{"formula": "orthorhombic MgMo₂O₅", "sg": "Cmcm", "case": "(1 0 0) face, outermost layer MgMo₂O₅, subsurface MgMo₂O₅, from the bulk band edges", "xc": "r2SCAN+U", "electron affinity χ [eV]": 3.01}
{"formula": "tetragonal MgAs₄", "sg": "P4₁2₁2", "case": "C_{As}, site multiplicity 8, Wyckoff letter b, coordinates 0.07, 0.68, 0.8", "xc": "HSE06", "donor level (+1/0) above Ev [eV]": 0.37, "donor level (+1/0) below Ec [eV]": 1.10, "acceptor level (0/−1) above Ev [eV]": 0.48, "acceptor level (0/−1) below Ec [eV]": 0.99}
{"formula": "orthorhombic Cu₂MoO₄", "sg": "Fddd", "case": "Hᵢ", "xc": "r2SCAN with HSE06 band edges", "zero-phonon line for electron capture in charge state 0 [eV]": 1.40, "dFC (electron capture, initial charge state 0) [eV]": 0.45, "average phonon energy for electron capture in charge state 0 [meV]": 42, "classical activation energy for non-radiative electron capture by a centre of charge 0 [eV]": 0.51, "emission peak energy for radiative electron capture in charge state 0 [eV]": 0.95, "luminescence band width at room temperature for capture of an electron by the defect with charge 0 [eV]": 0.39}
{"formula": "monoclinic TaTe₂", "sg": "C2/m", "case": "(0 0 1) face, outermost layer 2 Te, subsurface Ta", "xc": "r2SCAN+rVV10", "electron work function [eV]": 4.66}
{"formula": "tetragonal TmBi₂O₄Cl", "sg": "P4/mmm", "case": "(1 0 2) face, outermost layer O, subsurface O and Bi", "xc": "r²SCAN", "shift of the outer O atoms toward the vacuum, relative to the slab midplane [Å]": -0.24}
{"formula": "diamond cubic Si", "sg": "Fd3̄m", "case": "Oᵢ-V_{Si} pair", "xc": "HSE06", "donor level (+1/0) above Ev [eV]": 0.08, "donor level (+1/0) below Ec [eV]": 1.06, "acceptor level (0/−1) above Ev [eV]": 0.87, "acceptor level (0/−1) below Ec [eV]": 0.27}
{"formula": "TiWN2", "sg": "P4/mmm", "case": "(001) surface, ending in WN over TiN", "xc": "r²SCAN", "electron work function [eV]": 3.46}
{"formula": "Ru2VGa", "sg": "Fm-3m", "case": "(111) surface, ending in half a plane of Ga over Ru", "xc": "r²SCAN", "shift of the outer Ga atoms toward the vacuum, relative to the slab midplane [Å]": -0.07}